We ran r2SCAN+rVV10 on an As atom (bonded to 3 H, and to Ga of the surface) of intact adsorbed AsH3 on bare GaAs(110) (coverage 0.74 per nm²) and found that its shortest bond length As-H is 1.50 Å, its longest bond length As-H is 1.51 Å, its bond length As-Ga (to the surface) is 2.63 Å and its height above the adsorbate-free surface's top heavy atom is 1.7 Å.